## amorphous InGaZnO4 generated with a cooling rate of 3 K/ps, O atom (neighbours Ga at 1.85 Å (which has 4 O), In at 2.09 Å (6 O), In at 2.20 Å (6 O)), undefected host, quenched structure no. 4, broadening width 1 eV, energies corrected to reproduce the experimental peak in ZnO
r2SCAN with a full core hole results
remark: not checked against measurements; a learned potential made the glass
maximum cross-section σ_max of the 1st of 4 O K-edge absorption peaks: 1.02 Mb
O K-edge absorption cross section at the 2nd of 4 peaks: 0.81 Mb
O K-edge NEXAFS cross section at the 3rd of 4 maxima: 0.60 Mb
maximum cross-section of the 4th of 4 peaks in the O K-edge absorption spectrum: 0.43 Mb

## F⁻ production by DEA to gas-phase CFI with CI as the neutral fragment
r2SCAN-D4//ωB97X-D3(BJ) results
remark: not checked against measurements
Eth (thermochemical, 0 K): 1.67 eV

## α-cristobalite SiO2(101) with 4.9 single silanols per nm², reaction O-H* + TiI4 → O-TiI3* + HI (first ligand exchange), 1.63 nm² cell
HSE06-D3(BJ)//r2SCAN+rVV10 results
remark: not checked against measurements
reactant adsorption energy (negative if bound): -1.00 eV
energy of reaction ΔEr (reactants and products both separated): -0.56 eV
overall reaction energy at the most favourable site found (isolated reactants → isolated products): -0.64 eV
relative energy of the adsorbed product state before desorption (separated reactants = 0): -1.07 eV
volatile by-product desorption energy: 0.52 eV

## reaction Co(acac)2(g) + 2 SiH4(g) → CoSi2(s) + 2 CH3CCH(g) + C2H4(g) + 2 CO(g) + 3 H2(g) + 2 H2O(g), acac: acetylacetonate
rev-vdW-DF2 results
remark: this method missed its lab check, putting depositions too far uphill
reaction energy (electronic): 4.35 eV
ΔG_rxn (200 °C, each gas at 1 bar): -1.04 eV
ΔG_rxn (300 °C, each gas at 1 bar): -2.07 eV
ΔG_rxn (400 °C, each gas at 1 bar): -3.11 eV

## Al(CH3) adsorbate on Ru(10-15)
optB88-vdW//rev-vdW-DF2 results
remark: the same calculation in rev-vdW-DF2 missed its lab check
energy of formation from Al(s), CH4(g) and H2(g): -1.75 eV

## formation of the SiH3⁺/P(SiH3)2⁻ ion pair in electron collisions with free P(SiH3)3 molecules
r2SCAN-D4//ωB97X-D3(BJ) results
remark: not checked against measurements
Eth (thermochemical, 0 K): 8.99 eV

## first transition state in the aqueous cleavage of the Si-O bond of Si(CH3)(OH)2-OSiH3 (a cluster model of a low-k organosilicate) by H2SO4, 3 further explicit waters, etchant at 1 mol/L, its parts already together, associative path; at this point: Si-O forms and H transfer
ωB97M-V/SMD//B3LYP-D4 results
WBI of the Si–O bond to the leaving group: 0.69
charge of the central Si in Knizia's intrinsic atomic orbital scheme: 1.78 e
IAO atomic charge on the departing O atom: -1.00 e
Si-O Wiberg bond order (forming bond): 0.28

## Σ17 (334) symmetric tilt CSL boundary about the [1-10] axis in fcc Au
r2SCAN meta-GGA results
remark: not checked against measurements; a lower structure may exist; may depend on the cell's size
W_sep (to plain, relaxed crystal faces): 1.57 J m-2